Calculated properties

diamond cubic Si in Fd-3m, interstitial C, charge -1, spin 1/2, about Cs symmetry, nucleus: Si with 4 Si at 2.32 to 2.36 Å, 3.68 Å from the atom with the most spin, mean of 2 alike / HSE (remark: the isotropic part lacks core polarization) / principal ²⁹Si hyperfine value (smallest in size): -20.1 MHz / principal ²⁹Si hyperfine value (middle in size): -21.1 MHz / principal ²⁹Si hyperfine value (largest in size): -28.3 MHz
alpha-quartz SiO2 in P3_221, H-Ga pair (H_{i}–Ga_{Si}), charge -1, spin 1/2, about C1 symmetry, nucleus: Si with 4 O at 1.57 to 1.63 Å, 3.23 Å from the atom with the most spin / HSE (remark: this charge is never the stable one; the isotropic part lacks core polarization) / principal ²⁹Si hyperfine value (smallest in size): -13.8 MHz / principal ²⁹Si hyperfine value (middle in size): -14.2 MHz / principal ²⁹Si hyperfine value (largest in size): -18.2 MHz
4H-SiC, silicon–carbon divacancy (V_{Si}–V_{C}), 4H polytype, charge +1, spin 3/2, on the hexagonal site of C and the hexagonal site of Si, about C3v symmetry, nucleus: Si with 3 C at 1.86 to 1.87 Å, 3.27 Å from the atom with the most spin, mean of 3 alike / HSE (remark: a state with opposed spins is lower; not HSE06's ground state; the isotropic part lacks core polarization) / principal ²⁹Si hyperfine value (smallest in size): -0.62 MHz / principal ²⁹Si hyperfine value (middle in size): -0.94 MHz / principal ²⁹Si hyperfine value (largest in size): -1.89 MHz
beta-Si3N4, H-Si pair (H_{i}–Si_{N}), charge -1, spin 1/2, on the N site with 3 Si at a mean 1.74 Å, about C1 symmetry, nucleus: Si with 4 N at 1.71 to 1.74 Å, 4.75 Å from the atom with the most spin / HSE (remark: this charge is never the stable one; the isotropic part lacks core polarization) / principal ²⁹Si hyperfine value (smallest in size): -20.4 MHz / principal ²⁹Si hyperfine value (middle in size): -20.6 MHz / principal ²⁹Si hyperfine value (largest in size): -24.2 MHz
zinc-blende SiGe in F-43m, P on Si's site next to a vacancy of Si, an ordered alloy, charge 0, spin 1/2, about C1 symmetry, nucleus: Si with 4 Ge at 2.40 to 2.49 Å, 5.81 Å from the atom with the most spin / HSE (remark: the ground state is unsure; the isotropic part lacks core polarization) / principal ²⁹Si hyperfine value (smallest in size): -26.1 MHz / principal ²⁹Si hyperfine value (middle in size): -26.5 MHz / principal ²⁹Si hyperfine value (largest in size): -41.2 MHz